DFT-r2SCAN run on gadolinium orthogallate (GdGaO3) (space group C2/m, No. 12) finished: net magnetization = 1.4 μB per atom
r2SCANh run on La2NiSnO6 (space group P21/c, No. 14), biaxial ε_∥ = +1%, (001) plane finished: net magnetization = 0.2 μB per atom
DFT (LDA) run on chromium(II) chloride (CrCl2) (space group Pnn2, No. 34) finished: net magnetization = 0.0 μB per atom
DFT-PBEsol run on iron aluminate spinel finished: net magnetization = 0.0 μB per atom
PBEsol+U run on Fe2PS5 (space group Imma, No. 74) finished: net magnetization = 0.0 μB per atom
rSCAN run on manganese dioxide (MnO2) (space group P42nm, No. 102) finished: net magnetization = 0.0 μB per atom
DFT-PBEsol run on HfV3O8 (space group Cm, No. 8) finished: net magnetization = 0.2 μB per atom
DFT-PBEsol run on MoFeCuMg (space group P4mm, No. 99) finished: net magnetization = 0.6 μB per atom
revPBE run on TiTaO4 (space group I-4m2, No. 119), +1% [100] uniaxial strain finished: net magnetization = 0.1 μB per atom
DFT-PBEsol run on FePt6Si (space group P4/mmm, No. 123) finished: net magnetization = 0.0 μB per atom
DFT-PBEsol run on CoPdNi (space group P3m1, No. 156) finished: net magnetization = 0.9 μB per atom
rev-vdW-DF2 run on WCrTe4 (space group P-6m2, No. 187), biaxial ε_∥ = -2.4%, (0001) plane (remark: doubtful: the cells may be in different spin or electronic states, so their differences needn't come from the stated change) finished: net magnetization = 0.0 μB per atom